First-principles data

formula; space group; theory; result
Ti2Au2AlGa3; Fmmm; PET-MAD-S 1.6 (machine-learned potential); formation energy -0.44 eV/atom
Ba₈Te₄PS₁₅; #8; PBEsol+D3(BJ); computed gap between filled and empty levels 0.089 eV